| Formula | Space group | Case | Theory | Remark | Result |
|---|---|---|---|---|---|
| interstitial oxygen just below the aluminum-terminated (100) surface of RuAl | - | 1.4 O atoms/nm², most stable site up to 2.15 Å deep | rev-vdW-DF2 | this method missed its lab check on pure metals | O absorption energy relative to H2O(g) − H2(g) (negative if exothermic) 2.39 eV; relative energy (on-surface oxygen taken as zero) 3.62 eV |
| gas-phase dissociative ionization e⁻ + Si(SiMe3)F2 → SiF2⁺ + SiMe3 + 2 e⁻ | - | - | ωB97M-V//ωB97X-D3(BJ) | not checked against measurements | 0 K thermochemical threshold energy 12.06 eV |
| alpha-Al2O3 | R-3c | Si on Al's site next to a vacancy of Al, charge -1, spin 1/2, about C1 symmetry, nucleus: Al with 6 O at 1.86 to 1.94 Å, 1.89 Å from the atom with the most spin | DFT-HSE06 | the isotropic part lacks core polarization | isotropic hyperfine parameter a for ²⁷Al -19.5 MHz; ²⁷Al dipolar hyperfine coupling b (A∥ = a_iso + 2b) 1.11 MHz |
| amorphous In-Ga oxide (In:Ga = 3:1) | - | In atom (bonded to 5 O; to 6 O without the defect; 2.41 Å from the defect) at an O vacancy holding one H (charge -1; as H on metal; the missing O was bonded to 2 In and 2 Ga; nearest metals Ga at 2.0 Å, In at 2.2 Å, In at 2.4 Å, Ga at 2.5 Å and Ga at 3.3 Å) | LAK on r2SCAN geometries | such values missed their lab check, which had only other elements; a learned potential made the glass; it may ionize in a larger cell; metals trap two of the electrons, and in HSE06 such forms are almost never as stable as charge +1; includes a lasting rearrangement of the glass | C_Q (e²qQ/h) of ¹¹⁵In 327 MHz |